Computed values

Q: What does r²SCAN+rVV10 give for a P-on-O substitution in pyrite-type AlHO₂ (1 in 16)?
A: The calculated widest gap near the Fermi level is 2.294 eV and the calculated gap between filled and empty levels is 1.522 eV.

Task: estimate the PW91 result for neutral antisite S on the Se sublattice in ordered CdS₀.₅Se₀.₅ (space group P-4m2) (under +3% of biaxial strain in the (001) plane, 32-atom cell).
Answer: calculated widest gap near the Fermi level 0.695 eV and calculated gap between filled and empty levels 0.695 eV

Q: What does PBE give for CdNiO₆Ti₂ (space group R3) (remark: doubtful)?
A: The calculated widest gap near the Fermi level is 1.348 eV and the calculated gap between filled and empty levels is 1.348 eV.

Task: estimate the AM05 result for neutral antisite S on the Se sublattice in ordered ZnS₀.₅Se₀.₅ (space group R3m) (28-atom cell).
Answer: calculated widest gap near the Fermi level 1.609 eV and calculated gap between filled and empty levels 1.609 eV